Simulation summary

compound  symmetry  system  theory  EA [eV]
stannite Cu2MnSnSe4  I-42m  (001) surface, ending in half a plane of Cu over 2 Se, pattern: 1 of 2 that end so, from the bulk band edges  r2SCAN  4.77
(0 0 1)-oriented Y2Si4CN6 surface  P21/c, monoclinic  terminated by half a plane of N over N, from the bulk band edges  r2SCAN  1.75
Na2CuP2O7  C2/c  (001) surface, ending in half a plane of CuO2 over O, from the bulk band edges  r2SCAN  4.49
C3H3F3NNaO3S  Pnma  (100) surface, ending in HF over 2 F, from the bulk band edges  HSE06  -0.17